First-principles data

As on Ga's site with added H near the interface of Al2O3 on As-terminated In0.5Ga0.5As(001), 8.3 Å deep in In0.5Ga0.5As, interface 1, top As-terminated In0.5Ga0.5As(001)/Al2O3 interface
functional: hybrid DFT (HSE06)
remark: one site in one model; the passivant doesn't stay bonded at the defect; not checked against measurements
binding energy (positive if bound) relative to interstitial H 9.1 Å into the In0.5Ga0.5As (Fermi level at the VBM of In0.5Ga0.5As): 0.24 eV
binding energy (positive if bound) relative to interstitial H 9.1 Å into the In0.5Ga0.5As (Fermi level at mid-gap of In0.5Ga0.5As): 0.71 eV
binding energy (positive if bound) relative to interstitial H 9.1 Å into the In0.5Ga0.5As (Fermi level at the CBM of In0.5Ga0.5As): 0.90 eV